First-principles data

formula & space group & method & result \\
\hline
Pb₂ZnF₆ (lead zinc fluoride) & P4₂/ncm & r²SCAN & energy above the convex hull 0.0 meV per atom; cohesive energy (E_coh) 3.95 eV/atom; D_calc 7.76 g/cm^3; E_form (SOC) -2.491 eV/atom \\
CaMoO3(SeO3) & P-1 & r²SCAN & hole effective mass mh* at 2° from [001] 3.9 m0; hole effective mass mh* at 6° to the [1−10] axis 10 m0; hole effective mass mh* at 15° to the [110] axis 24 m0 \\